Within PET-OMat-S (machine-learned potential), a Fe-for-Cu substitution in CoCu [P63/mmc] (1 in 18) is found to have a substitution energy of -0.14 eV.